r2SCAN run on cubic indium(III) oxide, selenium-on-oxygen substitution, +4 charge state, Se relaxes to an interstitial-like position next to the vacated site finished: displacement of Se from the lattice site = 1.78 Å